Ti5Si (No. 65), P = 5 GPa
functional: AM05
remark: doubtful: it includes the strain energy of another functional's geometry
ΔH relative to R32: 21.21 meV/atom